zinc-blende ZnS (F-43m) by the Bethe-Salpeter equation for an X-ray absorption spectrum (on r²SCAN's bands) → S K-edge XANES first-peak cross section (BSE) 0.31 Mb
ZnBe2S3 (Fdd2) by the Bethe-Salpeter equation for an X-ray absorption spectrum (on r²SCAN's bands) (remark: at one of S's 3 sites) → S K-edge XANES first-peak cross section (BSE) 0.26 Mb
trifluorosulfonium tetrafluoroborate (Cmc21) by the Bethe-Salpeter equation for an X-ray absorption spectrum (on r²SCAN's bands) → S K-edge XANES first-peak cross section (BSE) 1.46 Mb
(SOF3)(BF4) (P3m1) by the Bethe-Salpeter equation for an X-ray absorption spectrum (on r²SCAN's bands) → S K-edge XANES first-peak cross section (BSE) 1.33 Mb
SiSF8 (Cmm2) by the Bethe-Salpeter equation for an X-ray absorption spectrum (on r²SCAN's bands) → S K-edge XANES first-peak cross section (BSE) 0.69 Mb
β-sulfur trioxide (P21/c), element: S by the Bethe-Salpeter equation for an X-ray absorption spectrum (on r²SCAN's bands) → S K-edge XANES first-peak cross section (BSE) 0.73 Mb
Bi4Te3S3 (R3m) by the Bethe-Salpeter equation for an X-ray absorption spectrum (on r²SCAN's bands) → S K-edge XANES first-peak cross section (BSE) 0.43 Mb